[HSE06] MoCo₂Pt, (100)-oriented film, ca. 7 Å thick, outermost cobalt exchanged for rhodium (remark: doubtful): work function = 4.98 eV